transition-state theory on RPBE//r²SCAN+rVV10 predicts that the reaction BH3 → BH2* + H* (dissociative adsorption) on adsorbate-free Cu(111) (periodic surface cell, 0.88 nm²) (remark: r2SCAN+rVV10 missed its lab check on barriers) has a log k (base 10, s⁻¹) referenced to the adsorbed state, T = 100 °C of 6.2, a log k (base 10, s⁻¹) referenced to the adsorbed state, T = 200 °C of 7.7, a log k (base 10, s⁻¹) referenced to the adsorbed state, T = 300 °C of 8.7 and a log k (base 10, s⁻¹) referenced to the adsorbed state, T = 400 °C of 9.4. r²SCAN on HSE06 geometries predicts that a pair made of N at the O position and Ti at the In position in bixbyite In2O3 (charge +1, spin 1/2, on the In site with 6 O at a mean 2.19 Å, about C1 symmetry, nucleus: In with 5 O at 2.18 to 2.21 Å and 1 N at 2.28 Å, 2.28 Å from the atom with the most spin) (remark: this charge is never the stable one) has a ¹¹⁵In nuclear quadrupole coupling constant of 157 MHz and a spin density integrated over the atom's Voronoi cell of -0.003 electrons. rev-vdW-DF2 predicts that the band of the rock of SiH3 bonded to O (mixed with the skeletal bend at SiH3 bonded to O; 2 modes per cell) at the reacting site before the step O-SiH3* + H2O → O-SiH2(OH)* + H2 (earlier: SiH3(NiPr2) binds at O-H and loses NiPr2 as HNiPr2) on amorphous InGaZnO4 with 6.9 OH per nm² (1.2 nm² cell) (remark: not checked against measurements; one small patch, and a learned potential made the glass) has an I_IR per cell (E ⊥ surface) of 27 km/mol. rev-vdW-DF2 predicts that the band of the O-H stretch of weakly hydrogen-bonded OH bonded to Hf and Si (mixed with the O-H stretch of hydrogen-bonded OH bonded to Si; one mode per cell) at the reacting site after the step O-HfCl3* + glycol → O-HfCl2(OCH2CH2OH)* + HCl (earlier: HfCl4 binds at O-H and loses Cl as HCl) on hydroxylated α-cristobalite SiO2(101) (single silanols, 4.9 OH/nm²) (supercell cross-section 1.6 nm²) (remark: the product may have lower forms) has an average interatomic distance in the bonds that stretch of 0.981 Å. r²SCAN-D4//ωB97X-D3(BJ) predicts that the gas-phase insertion reaction of SiHCl with HfF4 giving Hf(SiHClF)F3 (remark: the same calculation in ωB97M-V missed its lab check on transition metals' reaction enthalpies; an atom bridges the metal and another atom in the product) has a ΔH_rxn at 298 K of -113.5 kJ mol⁻¹. r²SCAN+rVV10 predicts that the band of the O-H stretch of hydrogen-bonded OH bonded to two Hf (one mode per cell) at the reacting site after the step N-H* + SiMe3(NMe2) → N-SiMe3* + HNMe2 on aminated m-HfO2(001) carrying 3.8 μ2-NH2 and 3.8 μ2-OH per nm² (supercell cross-section 1.1 nm²) (remark: such values missed their lab check in r2SCAN+rVV10; the product may have lower forms) has a harmonic frequency of 3010 cm-1 and a vibrational wavenumber in the harmonic approximation with hydrogen exchanged for deuterium of 2197 cm-1. LAK ΔSCF on r²SCAN geometries gives an In atom (neighbours O at 2.07, 2.09, 2.13, 2.16 and 2.17 Å; nearest metal Zn at 3.21 Å; 2.67 Å from the defect) at interstitial H (charge +1; as a hydroxyl; nearest metals In at 2.7 Å, In at 2.7 Å, In at 2.9 Å, Zn at 3.1 Å and In at 3.1 Å) in amorphous In-Ga-Zn-O (In:Ga:Zn = 10:1:1) (remark: not checked against measurements; a learned potential made the glass; without the cell's charged background, about 0.2 eV higher per unit of positive charge) an In 3d binding energy relative to the average for indium in the defect-free film of 0.08 eV. r²SCAN+rVV10 predicts that the etch step (*Ge)(*GeH)2Ge(OH) + HF(g) → (*GeH)2GeF(OH) + *GeH (HF breaking the Ge-Ge back bond) on Ge(110) with a single hydrogen atom chemisorbed on each first-layer germanium atom (supercell cross-section 1.36 nm²) has a Ge-F distance at the transition state (a bond that the reaction forms) of 2.22 Å, a Ge-H distance at the transition state (a bond that the reaction forms) of 2.08 Å, a scissile F–H bond length in the transition structure of 1.00 Å and a TS bond distance of the Ge–Ge bond cleaved in the reaction of 3.29 Å. r²SCAN+rVV10 gives an α-In2Se3-type monolayer of Al2SSe2 (S-Al-Se-Al-Se from the bottom) (the polar form is the one with its fourfold metal below, in the reversed form with its fourfold metal above, on the polar form's lattice) (remark: not checked against measurements) a total energy referenced to the polar state of 56.80 meV per 5-atom cell and an electrostatic potential step ΔV (upper minus lower vacuum) of 2.102 V. HISS predicts that O at the C position in 3C-CSi (net magnetization 0 μB (q = +2), 1 μB (q = +1)) (remark: such values missed their lab check) has a vertical PL energy, conduction band electron captured by the defect at q = +2 of 0.22 eV, a vertical photoionisation energy for electron release from charge state +1 of 0.46 eV, a vertical emission energy for radiative capture of a hole by the defect in charge state +1 of 2.29 eV and a vertical photoionization energy for hole emission from charge state +2 of 2.53 eV. r²SCAN ΔSCF on HSE06 geometries gives a Si atom (bonded to 2 N at 1.71 to 1.72 Å and 2 Si at 2.32 to 2.37 Å; bonded to the added N; 1.3 Å into the Si from the interface) at a regular Si-Si bond with added N (charge -1; 1.0 Å into the Si from the interface) in a stack of nitrided SiO2 layer on (001)-oriented Si (remark: atoms' shifts narrowly missed their lab check; one small model of the interface; the frozen core made Si's shifts 12% too large in test molecules) a defect-induced shift in the Si 2p binding energy of the same atom of -0.54 eV. HSE06 on r²SCAN+rVV10 geometries gives a van der Waals bilayer of WSSe in AbA BcB registry with the S sides of its two S-W-Se layers facing each other (compressive normal stress of 4 GPa across the layers, letters run bottom to top, capital letters denote anions) (remark: not checked against measurements) an energy separation of the two uppermost valence bands at the K point of 123 meV and an atom-averaged electrostatic potential of the upper layer minus that of the lower layer of -111.5 mV.